Calculated properties

HSE06 gives the F_i defect in α-quartz SiO2 (overall spin moment 0 μB when the defect charge is +1, 1 μB when it is 0, metastable arrangement when it is 0) (remark: the same atoms are lower as another defect; a lower electronic state was found; such energies were too low in their lab check) a vertical optical emission energy, conduction band to defect, charge +1 before capture of 2.01 eV and a vertical excitation energy from the VBM to the defect level, initial charge state +1 of 5.81 eV.

r2SCAN gives polar orthorhombic (Pca21) ZrO2 with Zn on 3.12% of the cation sites and compensating vacancies on 1.56% of the O sites ((001) film at +2% biaxial strain, one quasi-random Zr31ZnO63 cell, single domain, axis 1 the long one and 3 along the polarization as counted from fluorite) (remark: not checked against measurements) a C44 of 72 GPa, a C55 of 51 GPa and a C66 of 83 GPa.

HSE06 predicts that V_O near the a-La2O3/a-SiO2 interface (1.8 Å from interface 1 in a-La2O3, coordinated by 4 La) (remark: one site in one model; this method missed its lab check) has a 139La isotropic hyperfine interaction at the main spin-bearing atom, charge state +1 of 436.3 MHz.

rev-vdW-DF2 predicts that atomic H on the stepped Rh(211) surface (the most weakly bound atom of an adsorbed layer of 9.9 H atoms/nm² (7 per cell), with the others left on the surface, most stable site) has a smallest of the three hydrogen vibration frequencies in the rigid-lattice approximation of 666 1/cm, an intermediate frequency among the three frozen-host vibrational modes of the hydrogen atom of 700 1/cm and a wavenumber ν̃ of the highest of three localised hydrogen vibrations in a static lattice of 1125 1/cm.

rev-vdW-DF2 with spin-orbit coupling predicts that a 6-layer stack of WS2 in AbA BcB AbA CaC AbA BcB stacking (sites lettered from the bottom, anions in capitals) (remark: not checked against measurements) has a layer 5 contribution to the CBM (layers counted from the bottom) of 20 % and a layer 6 contribution to the CBM (layers counted from the bottom) of 5 %.

HSE06 on r2SCAN geometries gives an H atom (neighbours Ga at 1.71 Å (which has 3 O), Ga at 1.80 Å (3 O); nearest O at 2.64 and 2.80 Å) at an O vacancy holding one H (charge +1; as H on metal; the missing O was bonded to 2 Ga and 1 Zn; nearest metals Ga at 1.9 Å, Ga at 1.9 Å, Zn at 2.3 Å, Zn at 3.6 Å and Zn at 3.7 Å) in non-crystalline In–Ga–Zn oxide with [In]:[Ga]:[Zn] = 1:4:1 (remark: such values missed their lab check, which had only other elements; a learned potential made the glass) a ²H quadrupolar coupling constant (C_Q) of 0.075 MHz and an asymmetry parameter η of the electric field gradient tensor of 0.24.

RPBE gives interstitial B at the MoSi2(110)/TaN(0001) coincidence interface (tetragonal MoSi2, N-terminated WC-type TaN) (area per solute 0.71 nm², supercell with 4:9 surface cells, rotation angle 0.1°, in-plane strains in TaN of 2.8% and 2.5%) (remark: the same calculation in r2SCAN missed its lab check; an idealized interface, with no sites tried inside the TaN; the fracture surfaces are metastable) a free-surface minus interface segregation energy per solute atom (Rice-Wang, negative = embrittling), with the solute on the MoSi2 fracture surface of 0.40 eV.

HSE06 gives the Si_Te defect in ordered Mg0.75Cd0.25Te (P-43m) (atomically ordered alloy) a r_min(Si–Te), charge state q = +4 of 2.65 Å, a displacement of Si from the lattice site in charge state +4 of 2.41 Å, a r_min(Si–Cd), charge state q = +2 of 2.48 Å, a displacement of Si from the lattice site in charge state +2 of 2.33 Å, a r_min(Si–Cd), charge state q = 0 of 2.58 Å and a displacement of Si from the lattice site in charge state 0 of 0.10 Å.

rev-vdW-DF2 gives SiH3N(CH3)2 adsorbed on Si-terminated MnP-type RhSi(011) (axes b < a < c) precovered with 7.6 Cl per nm² (1.58 nm² cell) (remark: the layer rearranges into a higher form than its reference, and a lower one may exist) a net adsorbate charge (Bader partitioning of the electron density) of 0.11 e, a ΔWF on adsorption of -0.62 eV and a harmonic ν_max of the adsorbate of 3083 1/cm.

r2SCAN+rVV10 predicts that a PtSSe (S-Pt-Se from the bottom) on ZrS2 bilayer in AbC BcA stacking (stacking order: bottom → top, anions: uppercase, in-plane lattices: strained to match) (remark: not checked against measurements) has a stacking energy relative to AbC AbC of 23.93 meV per unit cell, an interlayer distance between facing atomic planes of 3.059 Å, an electrostatic potential jump from the vacuum below to the vacuum above of 716.1 mV, an interlayer shear mode (SM) frequency for rigid layers of 14.3 1/cm, an interlayer breathing mode frequency in the rigid-layer approximation of 33.2 1/cm and a sheet density of electrons donated by the lower layer to the upper layer of 0.67 ×10¹² cm⁻².

PBEsol gives the band of the Mo-P stretch of P bonded to three In and Mo (mixed with the motion of the slab's own bonds; one mode per cell) at the reacting site after the step MoO2Cl2 → MoO2Cl* + Cl* on bare (110) facet of InP (supercell cross-section 1.5 nm²) (remark: not checked against measurements; the product may have lower forms) a surface-normal component of the infrared intensity per cell of 4.4 km/mol.

rev-vdW-DF2 gives a single Ge-for-Ti substitution 0.6 Å deep in the Si/Ti-terminated C54-TiSi2(131) slab (a < b < c setting, Ge relaxes off-site) (remark: this method missed its lab check on pure metals) a reaction energy ΔE for host + Ge(s) → Ge-substituted host + Ti(s) of 2.57 eV and an E_segr from a like site at 4.6 Å depth to this site (negative if exothermic) of -1.36 eV.

RPBE on r2SCAN+rVV10 geometries gives one niobium atom on an unsupported 1H-phase MoTe2 monolayer with one tellurium vacancy on the upper side (remark: not checked against measurements; the top is a crossing of two electronic states; from below, a trap on the path costs more to leave; assumes that the spin changes freely; leaving the opening costs more) a top-to-bottom penetration barrier (Eb) from the as-landed adsorbed state of 3.86 eV and an activation energy for passing through the sheet from below, starting from the landing site of 0.24 eV.

optB86b-vdW on r2SCAN geometries gives Sc diffusing by the vacancy mechanism in Ti3SiC2 (P6_3/mmc) (on the Si sublattice, in a pair with one Si vacancy) (remark: not checked against measurements; activation energies built on it missed their lab check) an activation energy for migration within the (001) plane of 0.90 eV and an E_saddle,max (solute hops) − E_min (solute–vacancy pair) of 0.85 eV.

DD-r2SCAN predicts that the (Au_Si–H_i) defect complex in c-Si (minimum-energy configuration at every charge state) has a defect relaxation volume in charge state -1 at EF = E_VBM of 5.0 Å³, a defect relaxation volume in charge state -1 at EF = E_CBM of 7.7 Å³, a lower bound over defect orientations of the formation energy change per unit tensile biaxial strain in the (001) plane, charge -1, Fermi level at VBM of -66 meV/%, a largest (most positive) strain derivative of the formation energy among defect orientations, (001) biaxial tension, charge state -1, Fermi level at the valence band maximum of -25 meV/%, a minimum ∂E_form/∂ε over orientations, uniaxial tension along [110] with lateral relaxation, charge state -1, Fermi level at Ev of -80 meV/% and an upper limit over orientations of the formation energy vs. tensile strain slope, uniaxial stress along [110], charge -1, Fermi energy at the valence band edge of 18 meV/%.

LAK on r2SCAN geometries predicts that an O atom (neighbours Zn at 1.98 Å (which has 4 O), In at 2.19 Å (5 O), In at 2.30 Å (4 O), In at 2.34 Å (6 O); 3.65 Å from the defect) at an O vacancy (charge 0; the missing O was bonded to 2 In and 2 Zn; nearest metals Zn at 1.5 Å, In at 1.9 Å, In at 2.0 Å, Zn at 2.9 Å and Zn at 3.5 Å) in non-crystalline In–Ga–Zn oxide with [In]:[Ga]:[Zn] = 5:1:3 (remark: such values missed their lab check; a learned potential made the glass; the structure isn't a minimum in HSE06; the sign means little, as η is near 1) has a ¹⁷O quadrupolar coupling constant C_Q of 2.80 MHz and an asymmetry parameter η of the electric field gradient tensor of 0.90.